Calculated properties

formula, space group, system, theory, wavenumber of the lowest-lying optical phonon at the Brillouin zone centre (negative if imaginary) [cm⁻¹]
ordered WSe1.75Te0.25, "P3m1, no. 156", -, GFN1-xTB (tight binding), 16.35
CdSnPBi, "R3m, no. 160", -, PET-OMAD-S (machine-learned potential), 36.16
ordered Sn0.5Ge0.5, "I-4m2, no. 119", -, DFT (PBEsol), 59.57
ordered AlP0.5Sb0.5, "R3m, no. 160", -, PBE+D3(BJ), 69.65
Ga2TeSe, P-6m2, +1.2% biaxial strain in the (0001) plane, PBE+D3(BJ), 20.11
wurtzite zinc(II) sulfide, "P6_3mc, no. 186", -, optB88-vdW, 46.67
PtCo4Si10, "C2/m, no. 12", -, MACE-MPA-0 (machine-learned potential), 67.11
ordered Hf0.6Zr0.4Se2, "P-3m1, no. 164", under biaxial strain of +0.5% in the (0001) plane, MACE-MPA-0+D3(BJ) (machine-learned potential), 12.53